Simulation summary

* single Mo-for-W substitution in a freestanding 2H-WSe2 monolayer strained in plane to ε_xx = ε_yy = +4%: dielectric-dependent range-separated hybrid r2SCAN most stable charge with Fermi level in mid gap 0.00 e, only stable charge 0.00 e